A (110) slab of VCo3Ga2 (P4/mmm, no. 123) (3.8 Å thick film) was studied in r²SCAN (remark: doubtful), where its surface formation energy equals 1.71 J/m^2. Sb on the Te site (site 1 of 4) in TaMoSe2Te2 (P3m1, no. 156) (1 of 12 replaced) was studied in HSE06, where its mean density of states in a window of roughly ±0.4 eV centred on EF equals 0.310 states/eV per atom and its near-EF spin polarization equals -25.85 %.